DFT results

* gas-phase reaction e + CF3OCHF2 → CF3OCHF + F⁺ + 2e, parent molecule: difluoromethyl trifluoromethyl ether: ωB97M-V//ωB97X-D3(BJ) thermochemical threshold at 0 K 22.73 eV
* Si(100)-(2×1), with one Cl on each dimer atom, etch step (*Si)GeCl3 + HCl(g) → *SiH + GeCl4(g) (HCl breaking the last Ge-Si back bond; once the site has reacted with 2 Cl2; Ge in place of the reacting Si atom), 1.18 nm² cell: rev-vdW-DF2//r2SCAN+rVV10 (remark: r2SCAN+rVV10 missed its lab check on barriers; includes the strain of a crowded layer) activation barrier from an intermediate 0.60 eV, ETS relative to the separated reactants 0.11 eV, backward barrier from the adsorbed product state 2.39 eV